Within PET-OMat-S (machine-learned potential), Sn3Pt2MgSr2 [Cm, #8] is found to have a V/N of 25.1 Å3/atom.

Hg4CdS2Se3 [I-4m2, #119] was studied in PET-OMat-S (machine-learned potential), where its V/N equals 29.1 Å3/atom.

IrCoGeSi3 [Cm, #8] was studied in r²SCAN+rVV10, where its V/N equals 14.3 Å3/atom.

Within PET-OMat-S (machine-learned potential), Pd2AgCo3Sb6 [R-3, #148] is found to have a V/N of 19.4 Å3/atom.